First-principles data

Calculations on a zinc atom occupying a silicon lattice site (Zn_Si) in Pd5 Si1 Sn1 in P4/mmm, #123 (1 in 4) with HSE yield a ΔE_sub of 1.8 eV.